MnGa2S4 [I-4, tetragonal], (110) surface by r2SCAN (remark: may be polar) => γ_surf 0.69 J/m2
Mg3Ni [P42/mnm, tetragonal], (112) surface, spin-unpolarized by r2SCAN => γ_surf 1.05 J/m2